Simulation summary

When CCHCC(ads) → CHCC(ads) + C(ads) on Ru(0001) is calculated with r2SCAN+rVV10//rev-vdW-DF2 (remark: the same calculation in rev-vdW-DF2 missed its lab check), the activation barrier from the adsorbed reactant is 1.12 eV.